| compound | space group | system | method | remark | result |
|---|---|---|---|---|---|
| reaction Rh(acac)(cod)* → Rh(cod)* + acac* on Rh(111) precovered with 11.4 Al per nm² | - | 1.57 nm² cell, acac: acetylacetonate, cod: 1,5-cyclooctadiene | optB88-vdW//rev-vdW-DF2 | the same calculation in rev-vdW-DF2 missed its lab check on clean surfaces' barriers; the layer has a lower arrangement that the search missed; the search may have missed a lower arrangement of the layer | Ea,app (from the gas-phase reactant) -4.36 eV |
| polar orthorhombic (Pca21) HfO2 with In on 6.25% of the cation sites and compensating vacancies on 1.56% of the O sites | - | (111) film at 0% biaxial strain, one quasi-random Hf30In2O63 cell, uniform polarization reversal with oxygen crossing the cation planes, through Pbcm | PBEsol | not checked against measurements | activation barrier for ferroelectric switching 181.1 meV per formula unit; energy offset of the reversed-polarization state from the starting state, without dopant migration 11.6 meV per formula unit; spontaneous polarization Ps (half the switched charge along c) 67.9 μC/cm² |
| the reaction CH3OH* → CH3O* + H* on Ru(0001) precovered with 5.9 CH3 per nm² | - | 1.02 nm² cell | optB88-vdW//rev-vdW-DF2 | not checked against measurements | reaction energy relative to isolated adsorbed species, without coadsorbate interactions -0.59 eV |
| theta-Al2O3 | C2/m, No. 12 | Si-for-Al substitution adjacent to the H interstitial, charge 0, C1 symmetry, atom: the defect's Si, with 1 H and 4 O as neighbours | r2SCAN | - | highest local vibrational mode (LVM) frequency with only this atom allowed to move 632 cm-1; middle principal Einstein frequency of the atom with the rest of the lattice held fixed 592 cm-1; ν̃_E (softest axis, all other atoms fixed) 561 cm-1 |
| bare Mo(110) | - | band of the symmetric C-H stretch of CH3 bonded to Al (one mode per cell) at the reacting site after the step AlMe2(OiPr) → AlMe(OiPr)* + Me*, 1.1 nm² cell | r2SCAN+rVV10 | not checked against measurements; the product may have lower forms | integrated IR absorption intensity per cell, polarised along the surface normal 6.7 km/mol |
| baddeleyite (ZrO2) | - | Si-for-Zr substitution adjacent to an Y-for-Zr substitution, charge -1, C1 symmetry, local vibrational mode: the 3rd highest of 3, mainly a stretch of O-Si | HSE06 at r2SCAN's lattice | its lab check passed, but had no case like this; may lie within the host's longitudinal optical band | harmonic vibrational wavenumber 866 cm-1 |
| zinc-blende GaAs | F-43m, No. 216 | Si-for-Ga substitution adjacent to a Ga vacancy, charge -1, spin 1/2, about C1 symmetry, nucleus: Ga with 4 As at 2.46 to 2.49 Å, 5.87 Å from the atom with the most spin | r2SCAN on HSE06 geometries | the isotropic part lacks core polarization; in a test radical the isotropic part was over 25% off the all-electron value | isotropic hyperfine parameter a(⁶⁹Ga) 41.5 MHz; b(⁶⁹Ga) (axial hf term, A∥ = a + 2b) 8.70 MHz |
| a-Ga-Zn-O (cation ratio Ga:Zn = 1:2) | - | O atom (bonded to 1 Ga and 3 Zn; 3.50 Å from the defect) at an O vacancy (charge 0; the missing O was bonded to 4 Zn; nearest metals Zn at 1.4 Å, Zn at 1.4 Å, Zn at 1.7 Å, Zn at 3.1 Å and Zn at 3.4 Å) | r2SCAN | not checked against measurements; a learned potential made the glass; with the core hole its sign may differ | initial-state O 1s core-level binding energy shift relative to the O average in the defect-free film 0.00 eV; initial-state chemical shift of the O 1s XPS binding energy from the same atom's defect-free value -0.11 eV |
| F on O's site in amorphous InGaZnO4 (cooled at 270 K/ps) | - | at an O site originally bonded to Zn at 1.87 Å, Zn at 1.98 Å, In at 2.08 Å, In at 2.22 Å | r2SCAN | a learned potential made the glass; not checked against measurements; one site in one model; one of its charges may have a lower form; in a larger cell the conduction band may take its electrons; includes a lasting rearrangement of the glass | transition level ε(1+/1-) measured down from the CBM -1.20 eV |
| bare Al(100) | - | one impact of a neutral 50 eV Ar atom, incident along the normal, aimed at a point 0.1 Å from the highest Al atom, on a line that passes 0.10 Å from Al at the top and 1.90 Å from Al 2.1 Å below the top, slab at 0 K, depths below the host's highest atom, negative above it | r2SCAN molecular dynamics | one trajectory, not a mean | PE gain (t = 0.8 fs) -0.02 eV; PE gain (t = 5 fs) 0.05 eV; PE gain (t = 9.2 fs) 0.53 eV; PE gain (t = 13.4 fs) 2.65 eV; PE gain (t = 18 fs) 17.33 eV; PE gain (t = 19.1 fs) 20.99 eV |
| beta-Ga2O3 | - | Hf-for-Ga substitution adjacent to a Ga vacancy, on the Ga site with 4 O neighbours at a mean 1.84 Å and the Ga site with 4 O neighbours at a mean 1.84 Å, net spin 2 μB at charge 0 and 1 μB at charge -1 | HSE06 + one-dimensional multiphonon theory | it has rearranged away from the named sites; one charge is never the lowest (negative U); the carrier changes its orbital on the way; the host also self-traps holes; from an extrapolated curve; other routes probably dominate; such values missed their lab check badly, and real capture can be far faster | hole capture cross section by direct multiphonon emission at 300 K for the defect in charge state -1 4.3e-15 cm²; hole capture cross section by direct multiphonon emission at 150 K for the defect in charge state -1 4.2e-15 cm²; hole capture cross section by direct multiphonon emission at 450 K for the defect in charge state -1 5e-15 cm²; hole capture coefficient Cp at 300 K by direct multiphonon capture, initial charge state -1 2.6e-08 cm³/s; activation energy of the hole capture cross section near 300 K for charge state -1 0.01 eV |
| short-circuited Au(111)/Hf0.5Zr0.5O2(001)/Au(111) capacitor with a polar Pca2_1 film | - | 8 cation planes thick, ordered alloy, fcc Au strained to fit the film, abrupt single-domain model, polarization counted from cubic fluorite | TASK on r2SCAN+rVV10 geometries | not checked against measurements; an electrode reconstructed | internal electric field along the film normal (positive along the polarization) 0.6 MV/cm |
| 0.25 ML O(fcc)/Ir(111)-(2×2) | - | C atom (in C5H4N; bonded to H and 2 C; one of 3 alike) of reacted pyridine (split into C5H4N (on Ir and O) and H (on Ir)), coverage 0.98 per nm² | RPBE ΔSCF on r2SCAN+rVV10 geometries | not checked against measurements; other products may be lower | core-level C 1s binding-energy shift (relative to C bonded to H and 2 C in gaseous pyridine, a mean over 3 such atoms, after adding the adsorbate-free surface's work function) -1.32 eV |
| ordered Mg0.25Zn0.75Se | P-43m, No. 215 | Ir-for-Zn substitution, an ordered alloy, with the pure elements as reservoirs | r2SCAN with HSE06 band edges | not checked against measurements | defect formation enthalpy with the Fermi energy at midgap 3.62 eV; equilibrium charge state for a mid-gap Fermi level 0.00 e |
| vapor-phase ligand metathesis of WBr5 with SiH(CH3)3 giving WHBr4 and SiBr(CH3)3 | - | - | PW6B95-D3(BJ)//ωB97X-D3(BJ) | not checked against measurements; strong spin-orbit coupling is left out | ΔrH(298 K) -26.9 kJ mol⁻¹ |
| adsorbate-free cubic-phase TaN(100) with structural distortion | - | Si atom (in C3H9Si; bonded to 3 C, and to N of the surface) of reacted SiMe3(OMe) (split into C3H9Si (on N) and CH3O (on Ta)), coverage 0.65 per nm² | r2SCAN ΔSCF on r2SCAN+rVV10 geometries | not checked against measurements; the thin slab distorts; the surface is metastable, as it has a lower form; the slab is probably too thin, so it may be 0.4 eV off; other products may be lower | core-level Si 2p3/2 binding-energy shift (relative to Si bonded to O and 3 C in gaseous SiMe3(OMe), after adding the adsorbate-free surface's work function) -1.63 eV; initial-state part of the Si 2p3/2 shift (relative to Si bonded to O and 3 C in gaseous SiMe3(OMe), after adding the adsorbate-free surface's work function) 0.58 eV; final-state (screening) part of the Si 2p3/2 shift (relative to Si bonded to O and 3 C in gaseous SiMe3(OMe), after adding the adsorbate-free surface's work function) -2.21 eV |